Computed values

Calculations on cubic Ni₄CdZnO₈ (F4̄3m) with MACE-MPA-0 (machine-learned potential) (remark: doubtful: the cell and its end members may not have kept one structure) yield an energy of mixing from ZnNi2O4 and CdNi2O4 in the Fd-3m structure of 11.91 meV/atom.